Relaxed structures from a DFT study of O3 adsorbed on bare rutile GeO2(110)

They can include metastable forms and reference structures, such as a clean host or a free molecule. Learned potentials proposed many of the starting structures, and made any amorphous part.

A slab (Ge48O99), relaxed in r2SCAN+rVV10 with the first 72 atoms held:
147
Lattice="10.6193 0 0 3.3333 10.0826 0 0 0 29" pbc="T T F"
O 6.471 0.84 5
O 8.796 2.521 5
O 11.121 4.201 5
O 2.828 5.881 5
O 5.153 7.562 5
O 7.479 9.242 5
Ge 5.308 0 6.067
Ge 7.633 1.681 6.067
Ge 9.959 3.361 6.067
Ge 12.284 5.041 6.067
Ge 3.99 6.722 6.067
Ge 6.316 8.402 6.067
O 8.778 0.096 6.162
O 4.163 1.584 6.163
O 11.103 1.776 6.162
O 6.489 3.264 6.163
O 2.809 3.457 6.162
O 8.814 4.944 6.163
O 5.135 5.137 6.162
O 11.139 6.625 6.163
O 7.46 6.818 6.162
O 2.846 8.305 6.163
O 9.786 8.498 6.162
O 5.171 9.986 6.163
Ge 10.618 0 6.459
Ge 2.324 1.68 6.459
Ge 4.649 3.361 6.459
Ge 6.975 5.041 6.459
Ge 9.3 6.722 6.459
Ge 11.626 8.402 6.459
O 6.47 0.84 7.44
O 8.796 2.52 7.44
O 11.121 4.2 7.44
O 2.827 5.881 7.44
O 5.153 7.561 7.44
O 7.478 9.242 7.44
O 10.617 0 8.256
O 2.323 1.68 8.256
O 4.649 3.361 8.256
O 6.974 5.041 8.256
O 9.299 6.722 8.256
O 11.625 8.402 8.256
Ge 6.47 0.84 9.282
Ge 8.795 2.52 9.282
Ge 11.121 4.2 9.282
Ge 2.827 5.881 9.282
Ge 5.152 7.561 9.282
Ge 7.478 9.242 9.282
O 8.347 0.692 9.391
O 4.593 0.988 9.39
O 10.672 2.372 9.391
O 6.918 2.668 9.39
O 2.378 4.053 9.391
O 9.244 4.349 9.39
O 4.704 5.733 9.391
O 11.569 6.029 9.39
O 7.029 7.413 9.391
O 3.276 7.71 9.39
O 9.355 9.094 9.391
O 5.601 9.39 9.39
Ge 1.161 0.84 9.512
Ge 3.486 2.52 9.512
Ge 5.811 4.201 9.512
Ge 8.137 5.881 9.512
Ge 10.462 7.562 9.512
Ge 12.788 9.242 9.512
O 10.617 -0.001 10.677
O 2.323 1.68 10.677
O 4.649 3.36 10.677
O 6.974 5.041 10.677
O 9.3 6.721 10.677
O 11.625 8.402 10.677
O 6.467 0.837 11.249
O 8.795 2.52 11.249
O 11.121 4.2 11.249
O 2.83 5.883 11.249
O 5.156 7.564 11.253
O 7.474 9.239 11.253
Ge 7.631 1.679 12.41
Ge 9.958 3.36 12.413
Ge 1.666 5.042 12.41
Ge 3.994 6.724 12.417
Ge 6.315 8.402 12.435
Ge 8.636 10.079 12.417
O 8.738 0.148 12.531
O 4.198 1.536 12.536
O 11.064 1.829 12.532
O 6.525 3.21 12.531
O 2.772 3.51 12.531
O 8.852 4.891 12.531
O 5.099 5.185 12.536
O 11.178 6.573 12.531
O 7.425 6.865 12.544
O 2.879 8.256 12.536
O 9.751 8.547 12.536
O 5.205 9.938 12.544
Ge 10.614 0.001 12.639
Ge 2.323 1.683 12.639
Ge 4.649 3.36 12.641
Ge 6.974 5.038 12.639
Ge 9.302 6.72 12.639
Ge 11.625 8.402 12.641
O 6.476 0.844 13.668
O 8.796 2.521 13.673
O 11.12 4.2 13.673
O 2.821 5.877 13.668
O 5.14 7.552 13.675
O 7.491 9.251 13.675
O 10.595 0.016 14.481
O 2.314 1.706 14.481
O 4.649 3.36 14.486
O 6.983 5.016 14.481
O 9.32 6.705 14.481
O 11.625 8.401 14.486
Ge 6.475 0.843 15.46
Ge 8.797 2.521 15.466
Ge 11.12 4.2 15.466
Ge 2.823 5.877 15.46
Ge 5.153 7.562 15.493
Ge 7.477 9.242 15.494
O 7.002 7.451 15.644
O 5.627 9.354 15.637
O 8.315 0.746 15.773
Ge 1.166 0.832 15.823
O 4.641 0.943 15.752
O 10.636 2.423 15.777
O 6.96 2.62 15.773
O 2.337 4.1 15.773
O 9.282 4.297 15.777
O 4.657 5.777 15.753
Ge 8.131 5.888 15.823
O 11.602 5.974 15.773
O 3.303 7.651 15.752
O 9.327 9.153 15.753
Ge 3.493 2.516 15.854
Ge 5.804 4.204 15.854
Ge 10.461 7.569 15.854
Ge 12.789 9.233 15.854
O 2.337 1.646 16.919
O 4.649 3.36 16.929
O 6.962 5.072 16.919
O 9.273 6.743 16.919
O 11.625 8.401 16.929
O 3.359 10.059 16.919
O 5.406 7.761 17.794
O 7.209 9.063 17.794
O 6.305 8.415 18.419

A slab (Ge48O99), relaxed in r2SCAN+rVV10 with the first 72 atoms held:
147
Lattice="10.6193 0 0 3.3333 10.0826 0 0 0 29" pbc="T T F"
O 6.471 0.84 5
O 8.796 2.521 5
O 11.121 4.201 5
O 2.828 5.881 5
O 5.153 7.562 5
O 7.479 9.242 5
Ge 5.308 0 6.067
Ge 7.633 1.681 6.067
Ge 9.959 3.361 6.067
Ge 12.284 5.041 6.067
Ge 3.99 6.722 6.067
Ge 6.316 8.402 6.067
O 8.778 0.096 6.162
O 4.163 1.584 6.163
O 11.103 1.776 6.162
O 6.489 3.264 6.163
O 2.809 3.457 6.162
O 8.814 4.944 6.163
O 5.135 5.137 6.162
O 11.139 6.625 6.163
O 7.46 6.818 6.162
O 2.846 8.305 6.163
O 9.786 8.498 6.162
O 5.171 9.986 6.163
Ge 10.618 0 6.459
Ge 2.324 1.68 6.459
Ge 4.649 3.361 6.459
Ge 6.975 5.041 6.459
Ge 9.3 6.722 6.459
Ge 11.626 8.402 6.459
O 6.47 0.84 7.44
O 8.796 2.52 7.44
O 11.121 4.2 7.44
O 2.827 5.881 7.44
O 5.153 7.561 7.44
O 7.478 9.242 7.44
O 10.617 0 8.256
O 2.323 1.68 8.256
O 4.649 3.361 8.256
O 6.974 5.041 8.256
O 9.299 6.722 8.256
O 11.625 8.402 8.256
Ge 6.47 0.84 9.282
Ge 8.795 2.52 9.282
Ge 11.121 4.2 9.282
Ge 2.827 5.881 9.282
Ge 5.152 7.561 9.282
Ge 7.478 9.242 9.282
O 8.347 0.692 9.391
O 4.593 0.988 9.39
O 10.672 2.372 9.391
O 6.918 2.668 9.39
O 2.378 4.053 9.391
O 9.244 4.349 9.39
O 4.704 5.733 9.391
O 11.569 6.029 9.39
O 7.029 7.413 9.391
O 3.276 7.71 9.39
O 9.355 9.094 9.391
O 5.601 9.39 9.39
Ge 1.161 0.84 9.512
Ge 3.486 2.52 9.512
Ge 5.811 4.201 9.512
Ge 8.137 5.881 9.512
Ge 10.462 7.562 9.512
Ge 12.788 9.242 9.512
O 10.617 -0.001 10.677
O 2.323 1.68 10.677
O 4.649 3.36 10.677
O 6.974 5.041 10.677
O 9.3 6.721 10.677
O 11.625 8.402 10.677
O 2.825 5.885 11.244
O 5.152 7.562 11.249
O 7.475 9.244 11.244
O 6.491 0.847 11.253
O 8.798 2.518 11.274
O 11.107 4.183 11.253
Ge 5.315 0.005 12.393
Ge 12.275 5.036 12.394
Ge 3.991 6.717 12.412
Ge 6.319 8.399 12.412
O 4.202 1.534 12.519
Ge 7.649 1.698 12.467
O 6.519 3.219 12.545
Ge 9.938 3.35 12.47
O 2.773 3.508 12.525
O 8.846 4.901 12.544
O 5.095 5.19 12.533
O 11.174 6.574 12.52
O 7.422 6.872 12.533
O 2.886 8.255 12.538
O 9.747 8.547 12.525
O 5.204 9.93 12.538
O 8.752 0.14 12.557
Ge 2.33 1.68 12.618
O 11.07 1.815 12.56
Ge 4.648 3.362 12.643
Ge 6.974 5.04 12.649
Ge 9.299 6.721 12.644
Ge 11.622 8.397 12.614
Ge 3.332 10.08 12.632
O 6.455 0.824 13.655
O 8.791 2.524 13.744
O 11.137 4.221 13.655
O 2.826 5.885 13.664
O 5.152 7.562 13.669
O 7.475 9.245 13.664
O 2.368 1.668 14.456
O 4.634 3.371 14.487
O 6.963 5.058 14.488
O 9.296 6.734 14.489
O 11.616 8.367 14.456
O 3.345 10.056 14.519
Ge 6.461 0.831 15.441
Ge 11.135 4.201 15.444
Ge 2.83 5.885 15.458
Ge 5.153 7.562 15.46
Ge 7.47 9.242 15.458
O 10.703 2.418 15.629
O 8.295 0.689 15.684
Ge 8.795 2.523 15.697
O 6.909 2.587 15.696
O 9.324 4.327 15.717
Ge 12.719 9.21 15.746
Ge 1.205 0.904 15.755
O 4.623 0.929 15.763
O 2.352 4.11 15.753
O 4.66 5.798 15.776
O 11.616 5.983 15.763
O 6.982 7.476 15.775
O 3.308 7.68 15.758
O 9.309 9.139 15.753
O 5.617 9.35 15.759
Ge 3.508 2.535 15.865
Ge 5.827 4.179 15.853
Ge 8.15 5.862 15.855
Ge 10.44 7.545 15.867
O 2.324 1.682 16.907
O 4.653 3.373 16.938
O 6.991 5.016 16.918
O 9.284 6.724 16.94
O 11.626 8.403 16.906
O 3.344 10.064 16.907
O 8.916 2.603 17.579
O 8.908 1.279 18.17
O 10.07 0.839 18.326

A slab (Ge48O99), relaxed in r2SCAN+rVV10 with the first 72 atoms held:
147
Lattice="10.6193 0 0 3.3333 10.0826 0 0 0 29" pbc="T T F"
O 6.471 0.84 5
O 8.796 2.521 5
O 11.121 4.201 5
O 2.828 5.881 5
O 5.153 7.562 5
O 7.479 9.242 5
Ge 5.308 0 6.067
Ge 7.633 1.681 6.067
Ge 9.959 3.361 6.067
Ge 12.284 5.041 6.067
Ge 3.99 6.722 6.067
Ge 6.316 8.402 6.067
O 8.778 0.096 6.162
O 4.163 1.584 6.163
O 11.103 1.776 6.162
O 6.489 3.264 6.163
O 2.809 3.457 6.162
O 8.814 4.944 6.163
O 5.135 5.137 6.162
O 11.139 6.625 6.163
O 7.46 6.818 6.162
O 2.846 8.305 6.163
O 9.786 8.498 6.162
O 5.171 9.986 6.163
Ge 10.618 0 6.459
Ge 2.324 1.68 6.459
Ge 4.649 3.361 6.459
Ge 6.975 5.041 6.459
Ge 9.3 6.722 6.459
Ge 11.626 8.402 6.459
O 6.47 0.84 7.44
O 8.796 2.52 7.44
O 11.121 4.2 7.44
O 2.827 5.881 7.44
O 5.153 7.561 7.44
O 7.478 9.242 7.44
O 10.617 0 8.256
O 2.323 1.68 8.256
O 4.649 3.361 8.256
O 6.974 5.041 8.256
O 9.299 6.722 8.256
O 11.625 8.402 8.256
Ge 6.47 0.84 9.282
Ge 8.795 2.52 9.282
Ge 11.121 4.2 9.282
Ge 2.827 5.881 9.282
Ge 5.152 7.561 9.282
Ge 7.478 9.242 9.282
O 8.347 0.692 9.391
O 4.593 0.988 9.39
O 10.672 2.372 9.391
O 6.918 2.668 9.39
O 2.378 4.053 9.391
O 9.244 4.349 9.39
O 4.704 5.733 9.391
O 11.569 6.029 9.39
O 7.029 7.413 9.391
O 3.276 7.71 9.39
O 9.355 9.094 9.391
O 5.601 9.39 9.39
Ge 1.161 0.84 9.512
Ge 3.486 2.52 9.512
Ge 5.811 4.201 9.512
Ge 8.137 5.881 9.512
Ge 10.462 7.562 9.512
Ge 12.788 9.242 9.512
O 10.617 -0.001 10.677
O 2.323 1.68 10.677
O 4.649 3.36 10.677
O 6.974 5.041 10.677
O 9.3 6.721 10.677
O 11.625 8.402 10.677
O 6.477 0.846 11.249
O 11.113 4.196 11.248
O 2.828 5.883 11.246
O 5.152 7.562 11.25
O 7.477 9.242 11.246
O 8.794 2.52 11.262
Ge 5.309 0.002 12.401
Ge 7.64 1.686 12.437
Ge 9.949 3.355 12.434
Ge 12.282 5.04 12.399
Ge 3.99 6.722 12.413
Ge 6.315 8.402 12.413
O 8.742 0.145 12.542
O 4.198 1.533 12.531
O 11.067 1.825 12.541
O 6.523 3.216 12.542
O 2.772 3.509 12.53
O 8.848 4.896 12.541
O 5.096 5.19 12.533
O 11.176 6.574 12.531
O 7.422 6.87 12.533
O 2.883 8.254 12.534
O 9.748 8.549 12.53
O 5.208 9.934 12.534
Ge 10.617 0 12.643
Ge 2.324 1.68 12.64
Ge 4.647 3.361 12.641
Ge 6.973 5.042 12.643
Ge 9.299 6.723 12.639
Ge 11.624 8.401 12.641
O 6.457 0.831 13.657
O 8.796 2.521 13.708
O 11.132 4.209 13.654
O 2.829 5.883 13.667
O 5.152 7.562 13.672
O 7.475 9.241 13.667
O 2.332 1.676 14.483
O 4.638 3.366 14.483
O 6.966 5.052 14.486
O 9.296 6.733 14.482
O 11.626 8.392 14.484
O 3.338 10.073 14.487
Ge 6.458 0.833 15.445
Ge 11.131 4.209 15.438
Ge 2.832 5.886 15.461
Ge 5.152 7.562 15.464
Ge 7.472 9.239 15.461
Ge 8.795 2.521 15.559
O 8.287 0.721 15.716
O 10.662 2.439 15.726
O 6.926 2.604 15.713
O 9.303 4.32 15.725
Ge 1.159 0.851 15.84
O 4.623 0.931 15.759
O 2.346 4.111 15.758
Ge 5.813 4.188 15.848
O 4.671 5.787 15.772
Ge 8.146 5.878 15.839
O 11.613 5.982 15.758
O 6.988 7.462 15.771
O 3.316 7.663 15.771
O 9.309 9.141 15.76
Ge 12.774 9.249 15.848
O 5.633 9.337 15.771
Ge 3.485 2.521 15.858
Ge 10.461 7.562 15.858
O 10.592 0.038 16.921
O 2.316 1.684 16.926
O 4.648 3.361 16.927
O 7.002 5.006 16.921
O 9.3 6.715 16.926
O 11.624 8.402 16.927
O 8.651 2.424 17.689
O 9.586 3.105 18.312
O 9.541 3.084 19.534
